First-principles data

compound, case, functional, net spin on the atom (in its Voronoi cell) [electrons]
Si, "gallium–vacancy pair, charge 0, spin 1/2, about Cs symmetry, nucleus: Si with 4 Si at 2.36 Å, 5.92 Å from the atom with the most spin", PBEsol on HSE06 geometries, 0.013